Simulation summary

* Mn-doped SiGe (F-43m, 6.25% of Ge sites substituted, 1.5×10²¹ cm⁻³), ordered alloy supercell, periodic charge-neutral doping, pristine r2SCAN lattice constants, SOC not included: TASK on r2SCAN geometries (remark: not checked against measurements; its carriers are neither clearly free nor bound; the valence band edge is ill-defined) Ē(Mn d, majority spin, VB) − E_VBM -0.19 eV, bottom of the majority-spin Mn d level in the valence band (above the valence band edge) -0.37 eV, upper edge of the Mn d states within the valence band in the majority-spin channel, referred to the VBM 0.08 eV, filling fraction of the majority-spin Mn d level lying in the VB 69 %, share on Mn of the majority-spin Mn d level in the valence band 30 %